Simulation summary

Cs3Zr4Se8 (R3m) was studied in DFT-PBEsol, where its ratio of the middle to the lowest plasma frequency equals 12.3.
BaNiPH (P4/mmm) was studied in DFT-r2SCAN, where its ratio of the middle to the lowest plasma frequency equals 14.6.